Calculated properties

monoclinic tritin tetroxide (Sn3O4) [P2_1/c] | r2SCAN+rVV10 | lowest optical phonon frequency at Γ (imaginary shown as negative): 77.16 cm⁻¹
rhombohedral Ga6AlAs7 [R3m] | DFT-PBEsol | lowest optical phonon frequency at Γ (imaginary shown as negative): 33.90 cm⁻¹ | orientation-averaged phonon thermal conductivity at room temperature: 27.76 W/mK | phonon thermal conductivity κph in the plane normal to c at room temperature: 30.18 W/mK | c-axis lattice thermal conductivity at room temperature: 22.91 W/mK | Tr(κL)/3 at room temperature with zero isotopic mass variance: 28.19 W/mK
Ir3Co [Pm-3m], on the lattice of Ir3Rh | hybrid DFT (HSE06) | lowest optical phonon frequency at Γ (imaginary shown as negative): 110.1 cm⁻¹
ScZrN [P-6m2] | HSE12s | lowest optical phonon frequency at Γ (imaginary shown as negative): 49.33 cm⁻¹
tetragonal BaGa2Sb [P4mm] | PET-OMat-S (machine-learned potential) | lowest optical phonon frequency at Γ (imaginary shown as negative): 67.44 cm⁻¹
monoclinic CdGeAsSb [Cc], (100) in-plane biaxial strain of +1% | PET-OMat-S (machine-learned potential) | lowest optical phonon frequency at Γ (imaginary shown as negative): 37.60 cm⁻¹
trigonal Ti3PtSe8 [P-3m1] | HSE06+D3(BJ) | lowest optical phonon frequency at Γ (imaginary shown as negative): 26.07 cm⁻¹
ZnCd4SSeTe3 [Cm], on the lattice of Mg4ZnSSeTe3 | DFT (r2SCAN) | lowest optical phonon frequency at Γ (imaginary shown as negative): 28.61 cm⁻¹
tetragonal HZO (HfZrO4) [P-42_1m] | DFT-PBEsol | lowest optical phonon frequency at Γ (imaginary shown as negative): 89.59 cm⁻¹ | orientation-averaged phonon thermal conductivity at room temperature: 14.72 W/mK | phonon thermal conductivity κph in the plane normal to c at room temperature: 13.27 W/mK | c-axis lattice thermal conductivity at room temperature: 17.64 W/mK | Tr(κL)/3 at room temperature with zero isotopic mass variance: 14.83 W/mK
tetragonal Sr2PdH4 [I4/mmm], same cell size and shape as Ca2PdH4 | DFT-PBEsol | lowest optical phonon frequency at Γ (imaginary shown as negative): 114.2 cm⁻¹
Y6WO12 [R-3], -1.2% uniaxial strain along [0001] | DFT (r2SCAN) | lowest optical phonon frequency at Γ (imaginary shown as negative): 112.8 cm⁻¹
tetragonal In2Al3As5 [I-4m2], 3 GPa | PET-MAD-S 1.6 (machine-learned potential) | lowest optical phonon frequency at Γ (imaginary shown as negative): 47.60 cm⁻¹